| compound | space group | system | method | median mean free path of heat-carrying phonons [nm] | median group velocity of heat-carrying phonons [km/s] | median relaxation time τ of the heat carriers [ps] |
|---|---|---|---|---|---|---|
| RbLuO2 | R-3m | at 300 K | r2SCAN | 21 | 2.4 | 9.4 |